Task: estimate the r2SCAN+rVV10 result for a lone Bi ad-atom directly on ZrN(100), with no layer in between (remark: the program warned about an electronic state).
Answer: minimum adatom–Zr distance at the TS of the lowest-barrier hop 3.08 Å, adatom height at the transition state of the easiest hop, relative to the clean surface's outermost atom 2.64 Å, Bader charge at the transition state of the lowest-barrier hop -0.76 e and absolute Hirshfeld spin moment of the adatom at the saddle point of the easiest hop 0.81 Bohr magnetons

Q: What does DFT (PBEsol) give for a single palladium atom on the (0001) face of zirconium?
A: The minimum adatom–Zr distance at the TS of the lowest-barrier hop is 2.61 Å, the adatom height at the transition state of the easiest hop, relative to the clean surface's outermost atom is 1.89 Å and the absolute Hirshfeld spin moment of the adatom at the saddle point of the easiest hop is 0.00 Bohr magnetons.